Calculated properties

Within r²SCAN+SOC, tetragonal Nb5WSn2 (P-4m2) is found to have a volume of 18.3 Å³/atom.
rhombohedral InGaZnO4 (R3m) was studied in evGW0@PBEsol, where its calculated band gap equals 3.26 eV. Experimentally, InGaZnO4 (phase not stated) has a band gap of 3.4 eV.